1. Cu7Se4 in C2/m, monoclinic: DFT-HSE06 calculated bandgap 0.00 eV